DFT results

- Si(100)-(2×1), with one H on each dimer atom, reaction Si-H* + Ge2H6 → Si-GeH3* + GeH4 (ligand exchange on a hydrogen-ended surface; GeH3 = germyl), 1.18 nm² cell: r²SCAN+rVV10 (remark: its k-points omit Γ, so the gap may be too wide) energy of the slab's highest occupied state with respect to vacuum prior to reaction -5.26 eV, E_LUMO − E_vac of the slab before reaction -3.56 eV, vacuum-referenced highest occupied level of the reacted slab once any volatile product has desorbed -5.44 eV